Calculations on ordered In0.25Ga0.75As0.5Sb0.5 (11-20) (space group P3m1, #156) (10.7 Å thick layer) with r2SCAN yield an average nearest-neighbor distance of 2.527 Å, a film thickness measured between the outermost atomic centers of 9.692 Å and a minimum nearest-neighbour distance of 2.398 Å.